WZnAl2 in I-4m2, no. 119, neutral Zn-on-Al antisite defect (site 2 of 2), periodic cell with 36 atoms / HSE / density of states within about 0.4 eV of the Fermi energy 0.176 states/eV per atom